Compound  Space group  Case  Method  Remark  Result
ordered Cd$_{0.5}$Zn$_{2.5}$Sb$_2$  P$\bar{4}$2m, tetragonal  -  DFT-LDA  doubtful: it includes the strain energy of another functional's geometry  formation energy 0.20 eV/atom
Zn$_3$SSe$_2$  Cmc2$_1$, orthorhombic  (100) biaxial strain, ε = -3%  Stillinger-Weber (force field)  -  mean atomic volume 21.2 Å³ per atom
ordered PbGe$_{0.5}$Si$_{0.5}$O$_4$  Cmm2, orthorhombic  -  r2SCAN meta-GGA  -  minimum optical phonon frequency ω$_{min}$ at the Γ point (imaginary modes negative) 85.08 cm⁻¹
matlockite-type LaOCl  -  (001) biaxial strain, ε = +3%  DFT (PBE)  -  energy relative to the unstrained structure 11.31 meV/atom; average in-plane stress (σ$_{xx}$ + σ$_{yy}$)/2 (tensile > 0) 3.006 GPa
Sr2CoWS6  Fm-3m  at 8 GPa  DFT-LDA  -  largest local spin magnetic moment μ$_{spin}$ 0.548 μB
Rb$_2$FeNiF$_6$  R3m, rhombohedral  -  r2SCAN meta-GGA  -  largest local spin magnetic moment μ$_{spin}$ 3.670 μB
Ni$_3$Cu$_4$  I4/mmm, tetragonal  -  EAM (force field)  -  mean atomic volume 11.5 Å³ per atom
SiHfCN  Cm, monoclinic  -  rev-vdW-DF2  doubtful  N(E) within ~0.2 eV of E$_F$ 0.118 states/eV per atom
ordered BeSe$_{0.25}$S$_{0.75}$  P$\bar{4}$3m, cubic  -  PET-OMat-S (machine-learned potential)  -  mean atomic volume 15.2 Å³ per atom
rock-salt SnP  Fm$\bar{3}$m, cubic  uniaxial strain ∥ [001]: +3%  PET-MAD-S 1.6 (machine-learned potential)  -  minimum optical phonon frequency ω$_{min}$ at the Γ point (imaginary modes negative) -131.5 cm⁻¹
Sn$_2$MgO$_3$  Cmme, orthorhombic  -  DFT-LDA  -  N(E) within ~0.4 eV of E$_F$ 0.070 states/eV per atom
YScBN3  P3m1  -  PET-MAD-S 1.6 (machine-learned potential)  without LO-TO splitting  highest Γ-point phonon frequency 688 cm⁻¹
W$_3$Ni  Pm$\bar{3}$m, cubic  -  DFT (PBEsol)  -  elastic constant C$_{44}$ 162.7 GPa; VRH Poisson's ratio 0.362; isotropic aggregate V$_P$ 4.869 km/s; speed of sound (shear waves, polycrystal) 2.267 km/s; θ$_D$ from elastic constants 312.2 K
GaSe  -  nanosheet, biaxially strained in plane by -1%  r2SCAN meta-GGA  -  energy relative to the unstrained structure 2.004 meV/atom; mean in-plane stress (σ$_{xx}$ + σ$_{yy}$)/2 (negative in compression) -0.984 N/m
SnC$_7$  P$\bar{4}$3m, cubic  -  DFT (PBEsol)  -  hole effective mass m$_h$* harmonically averaged over directions 0.371 mₑ; isotropic shear modulus μ (Hill approximation) 206.0 GPa; polycrystalline Young's modulus (Hill) 497.7 GPa; elastic constant C$_{11}$ 526.9 GPa; elastic constant C$_{12}$ 162.4 GPa
PbSiGe2  R3m  -  SCAN  doubtful: it includes the strain energy of another functional's geometry  formation energy 0.21 eV/atom